MACE-MPA-0 (machine-learned potential) run on HfZr2NbO8 [Pmm2, no. 25], under uniaxial strain of +1.6% in the [001] direction finished: energy relative to the unstrained cell = 2.483 meV/atom, uniaxial stress, positive in tension = 4.216 GPa
DFT-PBEsol run on ordered W0.6Mo0.4 [Fmmm, no. 69], biaxially strained by -1.2% in the (100) plane finished: lattice constant a = 3.174 Å, lattice constant b = 4.396 Å, lattice constant c = 22.00 Å, density = 16.09 g/cm³, mean distance to the nearest neighbour = 2.710 Å, shortest distance from Mo to its first shell of neighbours = 2.709 Å
RPBE run on NbRu2Al [Fm-3m], at 1.5 GPa finished: density of states within about 0.2 eV of the Fermi level = 0.072 states/eV per atom
DFT-PBE run on Pb2TiTaO6 [P4/mmm, no. 123] (remark: doubtful) finished: net moment = 0.06 μB/atom
PBEsol+U run on CaH2O2, sheet finished: electron affinity = 1.12 eV
PET-OMat-S (machine-learned potential) run on CuPt-ordered In2PAs [R3m], -1% biaxial strain in the (0001) plane finished: energy relative to the unstrained cell = 1.993 meV/atom, mean in-plane stress, positive in tension = -1.173 GPa
DFT-PBE run on C54 titanium digermanide [Fddd, no. 70] finished: density of states within about 0.2 eV of the Fermi level = 0.372 states/eV per atom
PET-OMat-S (machine-learned potential) run on ordered InSe0.125S0.125Te0.75 [Cmm2, no. 35], uniaxially strained by +3% along [010], zero transverse strain finished: energy relative to the unstrained cell = 2.567 meV/atom, uniaxial stress, positive in tension = 0.799 GPa